Simulation summary

DFT-PBEsol run on ZrTiSi2 [Pmc21, No. 26], (010) surface, 15.4 Å thick layer finished: E_surf = 2.54 J m⁻²
DFT-PBE run on Rb2S3 [Cmc21, No. 36], (100) surface, 7.6 Å thick layer finished: VBM depth below vacuum = 4.36 eV
DFT (LDA) run on WTiTe2Se2, 2D slab finished: calculated bandgap energy = 0.00 eV
DFT-PBEsol run on HfZrGe2O8 [P422, No. 89], neutral Ge vacancy, 24-atom host supercell finished: mean outward NN displacement Δr around the defect = 0.108 Å, largest displacement magnitude among host-lattice atoms = 0.163 Å